formula, space group, case, functional, remark, Voronoi spin population of the atom [electrons], s-orbital spin population in the atom's PAW sphere [electrons], site-projected net spin of p character (PAW sphere) [electrons], integrated d spin density inside the atomic PAW sphere [electrons], f-projected spin magnetization within the atom's PAW sphere [electrons]
monoclinic HfO2, P21/c, "F on O's site next to Sn on Hf's site, charge 0, spin 1/2, on the O site with 3 Hf at a mean 2.08 Å, about C1 symmetry, nucleus: Sn with 5 O at 2.05 to 2.32 Å and 1 F at 2.34 Å, part of the defect and with the most spin", DFT-HSE06, this charge is never the stable one, 0.421, 0.525, 0.052, -0.001, 0.002